DFT results

r2SCAN run on orthorhombic Al₂BaSn₂Sr₂ [Immm] finished: (1/ρ)(dρ/dT) at 300 K = 0.36 % per K, ρ(77 K) = 14 micro-ohm cm, resistivity of a 8 nm nanowire along the most favorable of the three axes at 300 K = 68 micro-ohm cm, current-weighted average electron MFP ⟨ℓ⟩ at 300 K = 6.3 nm, Drude relaxation time at 300 K = 12 fs, κ_e (Wiedemann–Franz, 300 K) = 9.0 W/m·K
HSE06 run on monoclinic CsO₁₉P₅Ti₃ [Cm] finished: high-frequency dielectric constant = 2.99, n = 1.73, refractive index anisotropy (Δn) = 0.023, below-bandgap Fresnel reflectance = 0.071, electronic polarizability volume = 38.6 Å³ per formula unit